{"formula": "Si at the Σ17 (530)[001] symmetrical tilt grain boundary in body-centred cubic W", "case": "lowest-energy interstitial site, one solute atom per 0.88 nm²", "xc": "r²SCAN", "remark": "this method missed its lab check", "segregation energy from a substitutional site in bulk W (negative if bound) [eV]": -1.32}